{"formula": "N at the Σ5 (310)[001] symmetric tilt grain boundary in fcc Cu", "case": "1.24 solute atoms per nm²", "xc": "DFT-PBEsol", "remark": "the same calculation in r2SCAN missed its lab check", "ΔE_seg of the lowest-energy segregation site vs. the most stable bulk Cu site (negative = favourable) [eV]": -0.88}